compound & symmetry & case & theory & softest optical mode frequency at q = 0 (negative if unstable) [cm⁻¹] & average high-frequency dielectric constant & measured \\
\hline
rock-salt ZnO & Fm-3m & -2% biaxial strain in the (110) plane & DFT-PBE & 200.5 & 5.433 & unstrained ZnO (P63mc): electronic permittivity 3.76 \\